{"formula": "Si3CGe2", "sg": "C2221", "case": "Sn substituting for C, 1 in 4", "xc": "optB86b-vdW", "remark": "doubtful: it includes the strain energy of another functional's geometry", "substitution energy E_sub [eV]": 1.33}
{"formula": "BaV3O8", "sg": "P2_1/m", "case": "K-on-Ba substitution, 1 of 4 replaced", "xc": "r²SCAN", "substitution energy E_sub [eV]": 3.48}
{"formula": "HfSn3S2Se6", "sg": "Pm", "case": "I-on-S substitution (next to 1 Hf and 2 Sn), 1 of 4 replaced", "xc": "r2SCAN+rVV10", "substitution energy E_sub [eV]": -0.03}
{"formula": "Cu2ZnSnO4", "sg": "C2/m", "case": "Al-on-Zn substitution, 1 of 4 replaced", "xc": "r²SCAN", "substitution energy E_sub [eV]": -2.63}
{"formula": "Hf6ZrN7", "sg": "C2/m", "case": "C-on-N substitution (site 3 of 4), 1 of 21 replaced", "xc": "SevenNet-0 (machine-learned potential)", "substitution energy E_sub [eV]": 1.15}
{"formula": "Ti2Ag", "sg": "I4/mmm", "case": "Ta-on-Ag substitution, 1 of 9 replaced", "xc": "SCAN+rVV10", "remark": "doubtful: it includes the strain energy of another functional's geometry", "substitution energy E_sub [eV]": 1.06}
{"formula": "CuGa2AsSe2", "sg": "I-4m2", "case": "Cl-on-Se substitution, 1 of 10 replaced", "xc": "r2SCAN+D4", "substitution energy E_sub [eV]": 0.95}
{"formula": "Cd8SeTe7", "sg": "P3m1", "case": "Bi-on-Te substitution (site 1 of 7), 1 of 21 replaced", "xc": "PET-OMat-S+D3(BJ) (machine-learned potential)", "substitution energy E_sub [eV]": 1.78}
{"formula": "IrSbTe", "sg": "P2_13", "case": "Si-on-Sb substitution, 1 of 8 replaced", "xc": "r²SCAN", "remark": "doubtful", "substitution energy E_sub [eV]": 0.93}
{"formula": "MgZnGaAl2", "sg": "I4mm", "case": "Hg-on-Al substitution, 1 of 10 replaced", "xc": "r²SCAN", "substitution energy E_sub [eV]": 0.46}
{"formula": "chalcopyrite CuBS2", "case": "Na-on-Cu substitution, 1 of 10 replaced", "xc": "HSE06", "remark": "doubtful: it includes the strain energy of another functional's geometry", "substitution energy E_sub [eV]": -0.39}
{"formula": "Ca5Ge3O", "sg": "Fmmm", "case": "Si substituting for Ge (8-fold site), 1 in 12", "xc": "r²SCAN", "substitution energy E_sub [eV]": 0.55}
{"formula": "AlN", "sg": "R3m", "case": "P-on-N substitution (site 2 of 5), 1 of 35 replaced", "xc": "r²SCAN", "substitution energy E_sub [eV]": 4.34}
{"formula": "NbPt2", "sg": "Immm", "case": "Ga-on-Pt substitution, 1 of 18 replaced", "xc": "GGA-PBEsol", "substitution energy E_sub [eV]": 0.39}
{"formula": "LaScNiS3", "sg": "P21/m", "case": "P substituting for S (4-fold site), 1 in 12", "xc": "r2SCAN+rVV10", "substitution energy E_sub [eV]": 1.05}
{"formula": "Cu2ZnGeTe4", "sg": "I-4", "case": "Sc-on-Zn substitution, 1 of 4 replaced", "xc": "HSE06", "substitution energy E_sub [eV]": -0.67}